DFT results

Experiment gives CuS (P63/mmc) a density of 4.7 g/cm³ (covellite, specific gravity of mineral) and a cohesive energy of 668 kJ/mol, or 3.46 eV per atom (heats of formation).
Task: estimate the r2SCAN meta-GGA result for hexagonal copper monosulfide.
Answer: density 4.74 g/cm³, energy above competing phases 8 meV/atom, cohesive energy 3.70 eV/atom and states at Fermi level 0.28 per eV per atom

Q: What does r2SCAN meta-GGA give for Ta3B in Pmc21?
A: The density is 15.69 g/cm³, the energy above competing phases is 33 meV/atom, the cohesive energy is 7.95 eV/atom and the states at Fermi level is 0.64 per eV per atom.

Task: estimate the r2SCAN meta-GGA result for InWO in P-3.
Answer: density 10.18 g/cm³, energy above competing phases 82 meV/atom, cohesive energy 5.37 eV/atom and states at Fermi level 0.30 per eV per atom

Task: estimate the r²SCAN+rVV10 result for InMoO3 in C2/m.
Answer: density 5.42 g/cm³, energy above competing phases 94 meV/atom and cohesive energy 5.28 eV/atom

Task: estimate the r2SCAN meta-GGA result for Ta2Ru in I4/mmm, tetragonal (no spin).
Answer: density 15.56 g/cm³, cohesive energy 7.74 eV/atom and states at Fermi level 0.956 per eV per atom

Q: What does r²SCAN+rVV10 give for NbCO4 in P21/c, monoclinic?
A: The density is 3.41 g/cm³, the energy above competing phases is 91 meV/atom and the cohesive energy is 6.45 eV/atom.

Task: estimate the r2SCAN meta-GGA result for CuGaO3 in R-3m.
Answer: density 5.95 g/cm³, energy above competing phases 111 meV/atom and cohesive energy 4.30 eV/atom

Q: What does r2SCAN meta-GGA give for AgAs15O40 in C2?
A: The density is 4.44 g/cm³, the energy above competing phases is 62 meV/atom and the cohesive energy is 3.90 eV/atom.

Task: estimate the r²SCAN+rVV10 result for PtTiF7 in Ccce, orthorhombic.
Answer: density 4.64 g/cm³, energy above competing phases 176 meV/atom and cohesive energy 4.38 eV/atom

Q: What does r2SCAN meta-GGA give for Sc4B3Bi in Pcca, orthorhombic?
A: The density is 5.39 g/cm³, the energy above competing phases is 73 meV/atom, the cohesive energy is 5.30 eV/atom and the states at Fermi level is 0.53 per eV per atom.

Task: estimate the r²SCAN+U result for CoSbO4 in P2/c, monoclinic.
Answer: density 5.56 g/cm³ and energy above competing phases 144 meV/atom

Task: estimate the DFT (PBEsol) result for Mo9Ge in C2/m, monoclinic.
Answer: density 10.24 g/cm³ and states at Fermi level 0.50 per eV per atom

Q: What does r2SCAN meta-GGA give for Ti2Mo3Al5 in I-4, tetragonal?
A: The density is 5.59 g/cm³, the energy above competing phases is 135 meV/atom, the cohesive energy is 4.67 eV/atom and the states at Fermi level is 0.72 per eV per atom.

Q: What does r²SCAN+rVV10 give for RuSbTe4 in Pm, monoclinic?
A: The density is 7.30 g/cm³, the energy above competing phases is 76 meV/atom, the cohesive energy is 3.44 eV/atom and the states at Fermi level is 0.05 per eV per atom.

Task: estimate the r2SCAN meta-GGA result for MgRu5 in C2/m, monoclinic.
Answer: density 10.22 g/cm³, energy above competing phases 74 meV/atom, cohesive energy 5.50 eV/atom and states at Fermi level 0.75 per eV per atom

Task: estimate the r²SCAN+U+rVV10 result for Cs4Ag2CuCdF12 in Pmmm, orthorhombic.
Answer: density 5.68 g/cm³

Task: estimate the r2SCAN meta-GGA result for MnCoGa2 in P4/mmm, tetragonal.
Answer: density 8.05 g/cm³, energy above competing phases 41 meV/atom, cohesive energy 3.60 eV/atom and states at Fermi level 0.29 per eV per atom

Q: What does r²SCAN+U give for K3Li2Ti2F11 in P4mm?
A: The density is 3.15 g/cm³ and the energy above competing phases is 43 meV/atom.

Q: What does r²SCAN+rVV10 give for Y2Pt2Te5 in Pna21, orthorhombic (no spin)?
A: The density is 7.96 g/cm³ and the cohesive energy is 4.66 eV/atom.

Task: estimate the r2SCAN meta-GGA result for LiFe3Pd4Al8 in Pm-3m, cubic.
Answer: density 6.27 g/cm³, energy above competing phases 33 meV/atom, cohesive energy 4.37 eV/atom and states at Fermi level 0.35 per eV per atom

Task: estimate the SCAN result for ordered Ba0.5Sr1.5Si in Pmn21, orthorhombic.
Answer: density 3.69 g/cm³

Task: estimate the r²SCAN+rVV10 result for molybdenum dinitride in P63/mmc, hexagonal.
Answer: density 7.31 g/cm³ and cohesive energy 5.69 eV/atom

Q: What does r2SCAN meta-GGA give for MnMoO6 in Pc, monoclinic (no spin)?
A: The density is 4.33 g/cm³, the cohesive energy is 4.71 eV/atom and the states at Fermi level is 0.425 per eV per atom.

Q: What does r2SCAN meta-GGA give for Ir4Ge3 in I-43d, cubic (no spin)?
A: The density is 15.38 g/cm³, the cohesive energy is 5.50 eV/atom and the states at Fermi level is 0.498 per eV per atom.

Task: estimate the r2SCAN meta-GGA result for Co3NiSn2 in P-3.
Answer: density 8.58 g/cm³, energy above competing phases 154 meV/atom, cohesive energy 4.14 eV/atom and states at Fermi level 0.65 per eV per atom

Q: What does r²SCAN+rVV10 give for NiCuCd2Zn2 in Amm2, orthorhombic?
A: The density is 9.12 g/cm³, the energy above competing phases is 33 meV/atom, the cohesive energy is 2.61 eV/atom and the states at Fermi level is 0.29 per eV per atom.

Q: What does r²SCAN+rVV10 give for CrMnAsF in P4/nmm, tetragonal?
A: The density is 5.84 g/cm³, the energy above competing phases is 114 meV/atom, the cohesive energy is 3.99 eV/atom and the states at Fermi level is 0.32 per eV per atom.

Q: What does r2SCAN meta-GGA give for AgAlTi2O6 in C2/m, monoclinic?
A: The density is 4.98 g/cm³, the energy above competing phases is 55 meV/atom and the cohesive energy is 6.10 eV/atom.

Task: estimate the r2SCAN meta-GGA result for CuIr2O5 in C2/c, monoclinic.
Answer: density 10.11 g/cm³, energy above competing phases 207 meV/atom, cohesive energy 4.74 eV/atom and states at Fermi level 0.31 per eV per atom

Q: What does r2SCAN meta-GGA give for K2MgH4 in I4/mmm, tetragonal?
A: The density is 1.63 g/cm³, the energy above competing phases is -6 meV/atom and the cohesive energy is 2.17 eV/atom.

Q: What does r2SCAN meta-GGA give for ReFe16Al34 in I4/m, tetragonal?
A: The density is 5.09 g/cm³, the energy above competing phases is 13 meV/atom, the cohesive energy is 4.26 eV/atom and the states at Fermi level is 0.19 per eV per atom.

Task: estimate the r²SCAN+rVV10 result for BiSc2Se5 in R-3m, rhombohedral.
Answer: density 5.54 g/cm³, energy above competing phases 132 meV/atom, cohesive energy 4.30 eV/atom and states at Fermi level 0.31 per eV per atom